Simulation summary

crystal, system, method, remark, result
"(2×2)-O/Ru(0001) (0.25 ML, hcp hollow)", "S atom (bonded to O and 2 Cl) of intact adsorbed SOCl2, adsorbed at an areal density of 0.99/nm²", r2SCAN on r2SCAN+rVV10 geometries, "at best metastable, as a reacted form is lower", "Bader charge of S (ground state) 1.56 e; Bader charge of S (with the core hole, counting its charge) 1.05 e; adsorbate's gain of Bader electrons with the core hole (which overstates the charge transfer) 1.05"
"hydroxylated rutile SnO2(110), with 4.7 terminal OH and 4.7 bridging OH per nm²", "etch step *Sn + *OH + HBr(g) → *Sn-Br + H2O(g) (HBr turning OH into H2O), lateral cell size: 1.29 nm²", rev-vdW-DF2//r2SCAN+rVV10, "not checked against measurements; a higher saddle may lie on the way; a lower path may exist; may be too low, as electrons may enter the slab's coarsely sampled conduction band; sensitive to the slab's thickness; the saddle covers only a later part of the step", activation barrier (from the start of the path) 0.55 eV
SiO2 on (110) silicon, O atom (bonded to 3 Si at 1.76 to 1.81 Å; 2.4 Å from the defect's centre; 0.3 Å into the Si from the interface) at interstitial H (charge +1; 0.1 Å into the amorphous SiO2 from the interface) in a stack, HSE06, one small model of the interface; atoms move off their sites, intrinsic-atomic-orbital (IAO) charge of O (ground state) -0.81 e
aqueous-phase dissociation according to [Ce(H2PO4)2(H2O)6]⁺ ⇄ H⁺ + [Ce(HPO4)(H2PO4)(H2O)4] + 2 H2O, "ligand, in any protonation state: phosphate", r2SCAN-D4/SMD//B3LYP-D4 with no outer waters and a literature proton hydration energy, "the same calculation in ωB97M-V/SMD missed its lab check; the method's mean absolute error on like measurements is 4.0 log units; Ce's f orbital was held fixed, which can move it by several kJ/mol", pKa at 25 °C 3.7